Calculated properties

| formula | theory | result |
|---|---|---|
| NiAl(110) on top of TaN(10−10) (tungsten carbide type) | r2SCAN+rVV10 | interfacial cleavage energy 1.75 J/m^2; work of adhesion (capped at twice the metal surface energy) 1.75 J/m^2; wetting angle θ 97.1 °; film–substrate separation 1.89 Å |
| P6/mmm MgB2(0001) on I-42m Cu2HgSiTe4(103) | r2SCAN+rVV10 | minimum interfacial distance 2.16 Å; interface dipole 1.49 eV |
| tetragonal ZrO2(001) grown on orthorhombic Sn2S3(001) | r2SCAN+rVV10 with HSE06 band edges | VBO (ZrO2 relative to Sn2S3) -3.23 eV; CBO (ZrO2 relative to Sn2S3) 1.23 eV |
| cubic InP(110) deposited on rhombohedral RbErS2(10-14) | r2SCAN+rVV10 | work of separation (WoS) 0.586 J/m^2; minimum interfacial distance 2.63 Å; interface dipole 1.28 eV |
| Pm-3m PrCd(110) on P212121 Ag2SiO3(001) | r2SCAN+rVV10 | minimum interfacial distance 2.26 Å; interface dipole -1.51 eV |
| I4/mmm Ca4Sb2O(001) on P4/ncc Sr3SiO5(101) | r2SCAN+rVV10 | work of separation (WoS) 1.09 J/m^2; minimum interfacial distance 2.11 Å; interface dipole 1.28 eV |
| Fm-3m NbC(100) on Fm-3m Cu(111), fit 4 | r2SCAN+rVV10 | work of separation (WoS) 2.31 J/m^2; minimum interfacial distance 2.02 Å; Φ(NbC) − Φ(Cu) -1.20 eV |
| Pnma YCuS2(100) on P4/nmm Bi2OS2(001) | r2SCAN+rVV10 | work of separation (WoS) 0.542 J/m^2; minimum interfacial distance 2.87 Å; interface dipole 0.426 eV |